[HSE06] C on O's site with added H near the interface of amorphous HfO2 on amorphous InGaZnO4, 3.1 Å into the amorphous InGaZnO4 from interface 1 (remark: one site in one model; the passivant doesn't stay bonded at the defect; its depth differs with its charge; this method missed its lab check): isotropic 115In hyperfine splitting constant of the atom bearing the most spin density, in the +4 charge state = 7804.9 MHz
[HSE06] O vacancy near the amorphous-Al2O3/bixbyite-In2O3(001) interface, site with 2 Al and 2 In neighbors in amorphous Al2O3, 0.0 Å away from interface 2 (remark: one site in one model; this method missed its lab check): isotropic 115In hyperfine splitting constant of the atom bearing the most spin density, in the +1 charge state = 5816.7 MHz
[HSE06] near-interface V_As in a pseudomorphic In0.5Ga0.5As/InP(001) heterostructure, 3.7 Å into In0.5Ga0.5As from interface no. 1, site having 2 Ga and 2 In atoms as bonding partners (remark: one site in one model; this method missed its lab check): isotropic 115In hyperfine splitting constant of the atom bearing the most spin density, in the +2 charge state = 522.7 MHz